Computed values

| formula | space group | case | functional | result |
|---|---|---|---|---|
| Rb2PuO2Cl4(110) surface | C2/m | terminated by Cl over Rb, from the bulk band edges | r²SCAN+rVV10 | electron affinity χ 5.09 eV |
| carbon | Fd-3m | B-P pair (B_C–P_C) | HSE06 | Eb for B_C[−] + P_C[+] -> (B_C-P_C)[0] (positive means attraction) 0.90 eV |
| orthorhombic Y2TiO5(001) surface | - | terminated by YO over O | r2SCAN | surface energy 1.38 J m⁻² |
| Tb3WO6(BO3) | P6_3 | N at the O position, Wyckoff 6c, x = 0.13, y = 0.62, z = 0.22 | r²SCAN with HSE06 band edges | unpaired electron count at charge +3 0.00; unpaired electron count at charge +2 1; unpaired electron count at charge +1 0.00; unpaired electron count at charge 0 1; unpaired electron count at charge -1 0.00 |
| Cu6TaNbS8(001) surface | P-4m2 | terminated by a half layer of Cu over 4 S, from the bulk band edges | r2SCAN | electron affinity χ 2.87 eV |
| LiEu4(CN2)3I3 | P63/mmc | (11-21) surface, ending in N over I, Eu, N, LiC2 (out of LiC3), N, Eu, I, N and Eu2I, from the bulk band edges | HSE06 | electron affinity χ 1.34 eV |
| InCrF6 | R-3 | (01-12) surface, ending in F over 2 F | r²SCAN+U | magnetic moment within the atomic spheres of the uppermost Cr atoms 2.27 μ_B |
| Cu2ZnSi0.25Ge0.75S4 | Pmn21 | random alloy | HSE06 | calculated band gap Eg 1.93 eV |